Computed values

Formula & Space group & Case & Functional & Remark & Result \\
\hline
cubic cadmium(II) telluride & - & La on the Cd site (LaCd), dopant-favourable growth limit, (Δμ_La, Δμ_Cd) = (-3.14, 0) eV with respect to the elements & r2SCAN+rVV10 with HSE06 band edges & not checked against measurements & formation energy in the +1 charge state with the Fermi level at the valence band maximum 0.42 eV; formation energy ΔEf with the Fermi level at the center of the bandgap 1.20 eV \\
zirconium boride & #191 & vacancy-assisted Na migration, Zr-site substitutional–vacancy pair, vacancy also on the Zr site & optB86b-vdW on r2SCAN geometries & not checked against measurements; may not be converged with the cell's size; a lower, disordered structure isn't counted & solute–vacancy binding energy (positive = attractive) -0.45 eV \\
[Ir(C3H4N2)(H2O)5]³⁺(aq) & - & octahedral, singlet, ligand bound by 1 ring N, protonated at ring N; ligand, in any protonation state: pyrazole & ωB97M-V/SMD//B3LYP-D4 with no outer waters & - & IAO charge on Ir 1.37 e; intrinsic atomic orbital charge on the pyrazole ligand 0.35 e; mean IAO fragment charge per aquo ligand 0.26 e; highest IAO charge on any H atom 0.459 e \\
clean Co(0001) surface & - & C atom (bonded to H, O and C, and to Co of the surface) of intact adsorbed butanal, surface coverage 1.19 nm⁻² & r2SCAN+rVV10 & - & C–H bond length 1.09 angstrom; C–O bond length 1.37 angstrom; r(C-C) 1.50 angstrom; distance from adsorbate C to the bonded surface Co atom 1.99 angstrom; height along the surface normal, measured from the adsorbate-free slab's topmost heavy atom 2.1 angstrom \\